Calculated properties

Q: What does DFT (r2SCAN) give for Ca/Zr co-doped zinc-blende Al$_{0.75}$Sc$_{0.25}$N (8.33% Ca and 8.33% Zr, as fractions of cation sites) (no applied stress, one SQS realization with cell contents Al$_{28}$Sc$_{12}$Zr$_4$Ca$_4$N$_{48}$) (remark: the same calculation in HSE06 missed its lab check)?
A: The calculated band gap (counting any defect levels) is 2.35 eV.

Q: What does r²SCAN ΔSCF on r²SCAN+rVV10 geometries give for an F atom (bonded to 3 La of the surface) of reacted HF (split into F (on La) and H (on O)) on La$_2$O$_3$(0001) (hexagonal phase, clean surface) (areal coverage of 0.83 per square nanometer) (remark: not checked against measurements; other products may be lower; a little less sure, as it converged slowly)?
A: The core-level F 1s binding-energy shift (relative to F bonded to H in gaseous HF) is -6.31 eV and the final-state (screening) part of the F 1s shift (relative to F bonded to H in gaseous HF) is -3.83 eV.

Task: estimate the r²SCAN ΔSCF on r²SCAN+rVV10 geometries result for a C atom (in C8H23OSb2Si2; bonded to 2 H, O and C) of the adsorbed product of the step O-Sb(OEt)2* + Sb(SiMe3)3 → O-Sb(OEt)(Sb(SiMe3)2)* + SiMe3(OEt) (earlier: Sb(OEt)3 binds at O-H and loses OEt as EtOH) on α-cristobalite SiO2(101) with 4.9 single silanols per nm² (coverage 0.61 per nm²) (remark: not checked against measurements; the product may have lower forms; less sure, as electrons probably drifted into a level that the hole pulls down).
Answer: core-level C 1s binding-energy shift (relative to C bonded to 2 H, O and C in gaseous Sb(OEt)3) 0.06 eV and final-state (screening) part of the C 1s shift (relative to C bonded to 2 H, O and C in gaseous Sb(OEt)3) -0.72 eV

Q: What does rev-vdW-DF2 give for the reaction O3* → O2* + O* on Ir(111) precovered with 7.8 CO per nm² (1.03 nm² cell) (remark: this method missed its lab check on clean surfaces' barriers; the layer rearranges into a higher form than its reference, and a lower one may exist; an adsorbed state may be short-lived; it may split as it lands; no saddle, as the path falls straight to the products; the top lies below the separated reactants or products)?
A: The energy of the proposed path's top above the adsorbed reactant is -0.08 eV.